DFT results

## NbTi on an a-ZrO2 substrate
r2SCAN with HSE06 band edges results
remark: a learned potential made the glass; doubtful
ΦBp: 4.032 eV